{"formula": "La2MgS4", "sg": "#122", "xc": "HSE06", "calculated minimum direct band gap [eV]": 3.00, "calculated energy gap including spin-orbit interaction [eV]": 2.93}